At the r2SCAN+U level, Li3Fe2TiO6 (space group P-1) shows a volume of 9 Å³ per atom.